Computed values

Within rev-vdW-DF2//r2SCAN+rVV10, bare NiAl(110) following sulfur adsorption, 13.0 × 10¹⁴ cm⁻² S added (simulation cell with a 0.92 nm² cross-section parallel to the surface) (remark: a rebuilt layer, which a real surface needn't reach; r2SCAN+rVV10 missed its lab check on level shifts; r2SCAN+rVV10's magnetism here may be an artefact) is found to have a modification-induced work function change, ΔΦ of 0.63 eV.